Simulation summary

Calculations on the unimolecular decomposition of CHF2(g) to CF2(g) and H(g) with ωB97M-V//ωB97X-D3(BJ) (remark: not checked against measurements) yield a bond cleavage energy at 0 K of 2.62 eV.

With r2SCAN, we obtain for O segregated at the Σ5 (310)[001] symmetric tilt grain boundary in bcc Mo (Γ = 1/0.78 atoms/nm²) (remark: not checked against measurements) a surface segregation energy from an interstitial site in bulk Mo, solute at its most stable site on either fracture surface (negative if bound) of -4.32 eV.

Calculations on an extra W atom in amorphous Ta4N5 (relaxed from the largest voids, mean over sites) with PBEsol on r²SCAN geometries (remark: not checked against measurements; a learned potential made the glass; the glass settled further at some sites) yield an E_sol vs. bulk W of 0.86 eV.

Calculations on CHCHCHCCHCH(a) → CHCHCHC(a) + C2H2(a) on the ruthenium (10-11) surface with RPBE//rev-vdW-DF2 yield a forward barrier Ea,fwd, referenced to the adsorbed reactant of 0.70 eV.

Calculations on the aqueous Si(OH)3-CH2SiH3 + H2O reaction (Si–C cleavage, cluster model of SiC or SiCO) (extra explicit H2O: 2, medium: pure water, mechanism: direct with no adduct) with LC-ωPBE-D3(BJ)/SMD//B3LYP-D4 (remark: this method missed its lab check) yield a ΔGRC relative to isolated reactants (T = 25 °C) of 17.3 kJ/mol, a Gibbs energy of the transition state relative to the separated reactants (Si-O forms, Si-C breaks and H transfer, 25 °C) of 201.8 kJ/mol and a ΔG(separated reactants → product complex) at 25 °C of -63.2 kJ/mol.

Calculations on the gas-phase dissociative electron attachment e⁻ + SnMe2Br → SnMe2 + Br⁻ with CCSD(T)//ωB97X-D3(BJ) (remark: not checked against measurements) yield a 0 K thermochemical threshold energy of -0.88 eV.

With r2SCAN, we obtain for an O atom (neighbours Ga at 1.86 Å (which has 3 O), Zn at 1.87 Å (4 O), In at 2.06 Å (6 O); 2.84 Å from the defect) at an O vacancy (charge 0; the missing O was bonded to 1 In, 1 Ga and 1 Zn; nearest metals Ga at 1.4 Å, Zn at 1.8 Å, In at 2.2 Å, Zn at 3.0 Å and In at 3.5 Å) in a-InGaZnO4 (low density, 5.24 g/cc) (remark: not checked against measurements; a learned potential made the glass; with the core hole its sign may differ) an initial-state oxygen 1s core-electron binding energy minus its mean value in the film without defects of -0.42 eV and an initial-state chemical shift of the O 1s XPS binding energy from the same atom's defect-free value of -0.25 eV.

Calculations on polar orthorhombic HfO2 (space group 29) with cation-site Sr at 3.12% and compensating O vacancies on 1.56% of the O sublattice (film orientation (001), biaxial strain 0%, one Hf31SrO63 SQS, switching path: uniform, polar ↔ spacer layer swap) with r2SCAN (remark: not checked against measurements) yield a ΔEsw (switching barrier) of 46.4 meV per formula unit, an energy of the switched state relative to the initial state, with the dopant sites unchanged of 20.1 meV per formula unit and a half of the polarisation reversal 2P_s along the c-axis of 47.6 μC/cm².

Calculations on the gas-phase dissociative electron attachment e⁻ + IrFCl → IrCl⁻ + F with r²SCAN-D4//ωB97X-D3(BJ) (remark: not checked against measurements; a ground state's spin is unsure) yield a 0 K thermochemical threshold energy of 2.93 eV.

Calculations on an isolated pair of neutral Mg and Cs atoms (lowest electronic state found, positive if the Cs end is positive) with scalar-relativistic r²SCAN yield a μ(R = 0.2 Å) of -1.31 D, a μ(R = 0.25 Å) of -1.23 D, a μ(R = 0.3 Å) of 0.36 D, a μ(R = 0.35 Å) of -0.37 D, a μ(R = 0.4 Å) of -2.29 D and a μ(R = 0.45 Å) of -1.45 D.

Calculations on the reaction Rh(C2H4)2(Cp)* → Rh(cyclo[CCHCHCHCH])(C2H4)2* + H* on Rh(111) precovered with 1.3 (Cp) per nm² (in-plane cell area 1.57 nm²) with harmonic transition-state theory on r²SCAN+rVV10//rev-vdW-DF2 (remark: the same calculation in rev-vdW-DF2 missed its lab check on clean surfaces' barriers; the slab's lower magnetic state isn't used; may be too fast, as any rise to the separated fragments isn't counted) yield a log₁₀ of the forward rate constant kf (s⁻¹) at 200 °C of 8.5, a log₁₀ of the forward rate constant kf (s⁻¹) at 300 °C of 9.3 and a log₁₀ of the forward rate constant kf (s⁻¹) at 400 °C of 9.9.

With HSE06, we obtain for Cu substituting for Hf in monoclinic hafnium oxide (charge -2, spin 1/2, about C1 symmetry, nucleus: Hf with 7 O at 1.99 to 2.27 Å, 3.73 Å from the atom with the most spin) (remark: hardly checked against measurements for such a metal; the isotropic part lacks core polarization) a hafnium-177 hyperfine interaction tensor eigenvalue closest to zero of 5.23 MHz, an intermediate-magnitude principal value of the ¹⁷⁷Hf hyperfine tensor of 5.41 MHz and a ¹⁷⁷Hf HFC principal value Aii (greatest in magnitude) of 7.08 MHz.

With r²SCAN+rVV10 with HSE06 band edges, we obtain for C on Ge's site in cristobalite-like GeSe2 [I-42d] (remark: a further charge may be stable) a most positive stable charge state of 0.00 e.

With TASK, we obtain for interstitial H atom in the vicinity of the a-SiO2/a-InGaZnO4 interface (distance to interface 2 = 4.0 Å, in a-InGaZnO4, CN(O) = 1 at q = +1, CN(Ga) = 1 at q = -1) (remark: one site in one model; shallow levels aren't counted; its depth differs with its charge) a charge state stable throughout the band gap of amorphous InGaZnO4 of 1 e.

Calculations on the reaction [C6H5S]* + Mo(CO)6 → [C6H5S]Mo(CO)5* + CO at a full inhibitor layer of benzenethiol (bound by PhSH + NH2* → C6H5S* + NH3; 3.4 per nm²), less one molecule per cell, on amorphous Si3N4 surface with 4.3 NH2 nm⁻² and 4.3 NH nm⁻² (A = 1.16 nm² per cell) with r²SCAN+rVV10 (remark: not checked against measurements; its edge-sharing tetrahedra may be unusually reactive; one patch of a glass that a learned potential made; the slab has a lower form) yield an E(adsorbed products) − E(separated reactants) of 1.34 eV and a ΔE, separated reactants → separated products of 1.35 eV.

Calculations on one H2 molecule in densified SiO2 glass (closest guest–host pair H···O at 2.25 Å, in one cell's bottleneck, bounded by a ring of 6 Si plus 6 O and centred 1.82 Å from the nearest atom of the glass without the guest) with PBE0-D3(BJ) on r²SCAN+rVV10 geometries (remark: not checked against measurements; the glass is a bond-switching model) yield a permeation barrier (highest point on the lowest-barrier path through the glass, relative to the free gas) of 0.68 eV and a migration barrier from the lowest-energy site to the highest saddle point on the most favorable path through the glass of 0.79 eV.